DFT results

Within r2SCAN+D4, Hg8S6TeSe (space group No. 6) is found to have a ΔH_mix relative to Hg4S3Se (Pmn21) and Hg4S3Te (Pmn21) of 1.632 meV per atom.